At the r2SCAN+rVV10 level, a Ni_Ir center in orthorhombic Al₂IrHf (space group Cmcm, #63) (1 in every 8 substituted) shows a density of states within about 0.4 eV of the Fermi level of 0.389 states/eV per atom.

At the HSE06 level, triclinic Al₁₀PbGa₁₄N₂₅ (space group P1, #1) shows a lattice constant a of 7.753 Å, a lattice constant b of 9.496 Å and a lattice constant c of 9.508 Å.